Calculated properties

Compound, Space group, System, Method, Result, experimental value
HfIn2O5, #63, -, PET-OMAD-S (machine-learned potential), mean atomic volume 14.2 A^3/atom, -
dititanium carbide, #227, -, r2SCAN, unit-cell edge length a 8.621 angstrom; ρ 4.468 g/cc; average nearest-neighbor distance ⟨dNN⟩ 2.102 angstrom; d_min(Ti–any atom) 2.102 angstrom, "a = 8.6 Å (ordered carbon vacancies, 33 at.% C)"
Al4PAs2Sb, #111, +2.4% [110] uniaxial strain, PBEsol, "elastic strain energy 4.012 meV atom⁻¹; σ (uniaxial, tension positive) 2.260 GPa", -
InScSe2, #194, biaxially strained by -2% in the (0001) plane, PBEsol, lowest ω_opt(Γ) (< 0 if imaginary) 41.75 cm-1, -